Computed values

## unsupported 4-cation-layer slab model of the brookite TiO2 (111) surface, indexed on a 9.2 × 5.4 × 5.1 Å cell, with 4 HF taken up on each face per 74 Å² cell
r²SCAN+rVV10 results
remark: not checked against measurements; these methods wrongly put other TiO2 phases below rutile
energy above the bulk rutile polymorph (P42/mnm) plus free HF at 0 K: -91.4 meV per cation
bulk energy of the corresponding polymorph with respect to rutile (P42/mnm): -15.8 meV per cation